Calculated properties

1. SiS₂ (P4₂/nmc, no. 137): rVV10 computed smallest direct gap 1.923 eV
2. ScAl6GaAs8 (P3m1): HSE06 computed smallest direct gap 1.992 eV, hole mass (harmonic mean over directions) 0.323 m_e
3. MgZn₅S₄Se₂ (P3m1, no. 156): PBEsol+D3(BJ) computed smallest direct gap 1.709 eV
4. Tl₂SnSeTe (P2₁/m, no. 11): MS2 computed smallest direct gap 0.515 eV